formula  space group  case  method  remark  result
Rh3Cu3Ni2  Amm2  -  rMS-RPBEl  -  calculated band gap 0.00 eV
MnFeGe  Pmmn  Al_Fe, site fraction 1/8  BEEF-vdW  -  density of states within about 0.4 eV of the Fermi level 0.606 states/eV per atom; spin polarisation near the Fermi level -39.31 %; net spin moment of the cell 36.81 μB; largest spin moment on one atom 2.962 μB
Na3Tl2Br5  C2/m  (100) surface, 6.3 Å film  mBEEF  -  ionization energy 6.66 eV
MoSi2  -  film, in (101) orientation,, ~12 Å thick  DFT (PBEsol)  -  density of states within about 0.2 eV of the Fermi level 0.441 states/eV per atom
GeSi7  R3m  neutral Si-on-Ge antisite (site 1 of 2), 48-atom cell, Ge-rich  MS-PBEl  doubtful: it includes the strain energy of another functional's geometry  formation energy -0.10 eV
LaS2  Immm  -  evGW@r2SCAN  -  calculated band gap 3.40 eV
Ba2SrB2O6  C2/m  Ba_i^{0}, 33-atom supercell  r2SCAN meta-GGA  -  largest shift of a host atom 1.307 Å
YMn2PN  Cmcm  -  SOGGA  -  net magnetic moment 0.66 μB/atom
MgCd2Hg2S5  I-4m2  (100) surface, 8.3 Å thin film  DFT (PBEsol)  -  electron affinity 4.51 eV
YNi2B2C  I4/mmm  (100) surface, 5.3 Å thin film  r2SCAN meta-GGA  -  mean distance to the nearest neighbour 1.824 Å; distance between the film's outermost nuclei 3.734 Å; shortest distance between two atoms 1.447 Å
Sr2CaI6  C2/m  sheet, 2 layers  r2SCAN+D3(BJ)  -  cleavage energy 0.16 J/m2
RhPtCu2  Cm  -  r2SCAN meta-GGA  -  density of states within about 0.4 eV of the Fermi level 0.934 states/eV per atom
ScIn2N3  Immm  neutral In vacancy, 30-atom cell  r2SCAN meta-GGA  -  net spin moment of the cell 3 μB; largest spin moment on one atom 0.401 μB
YTlSSe  P63mc  -  r2SCAN+SOC  -  hole mass (harmonic mean over directions) 0.335 m_e
SrCuCo2F8  Cmmm  (100) surface, 10.2 Å thin film  r2SCAN meta-GGA  -  surface energy 0.54 J/m2
Zr2TiS4Se2  Cm  neutral S vacancy (site 4 of 4), 36-atom cell, from the pure elements  r2SCAN+D3(BJ)  -  formation energy 3.33 eV
ZrSiO4  I41/amd  W substituting for Si, 1 in 6  r2SCAN meta-GGA  doubtful: two programs disagree under PBEsol  substitution energy 6.35 eV
Al2Se2Te  Immm  -  rVV10  -  density of states within about 0.4 eV of the Fermi level 0.352 states/eV per atom
YScSb2  -  film, in (001) orientation,, t_film ≈ 8 Å, surface ∥ parent {110}_cubic, outermost Sb → P  DFT (PBEsol)  -  mean distance to the nearest neighbour 2.735 Å; height between the outermost atoms 5.776 Å; distance from a replaced site to the nearest atom of the rest of the film 2.588 Å
wolframite-type ScTaO4  -  Re_Ta, site fraction 1/4  HSE06 hybrid DFT  doubtful  substitution energy 5.90 eV
AgNCO  P21/m  sheet, 3 layers  r2SCAN+D3(BJ)  -  mean electron effective mass 1.40 m_e
CdZn3O4  P-43m  N_O, site fraction 1/16  r2SCAN meta-GGA  -  lattice constant a 4.693 Å; mean distance from the doped site to its 4 nearest neighbours 2.030 Å; change in volume per atom 0.096 %
Hf5ZrP2As2  Amm2  -  r2SCAN meta-GGA  -  volume 19.6 Å³/atom
CaTcF6  Fm-3m  (110) surface, 8.8 Å thin film  DFT-LDA  -  surface energy 0.61 J/m2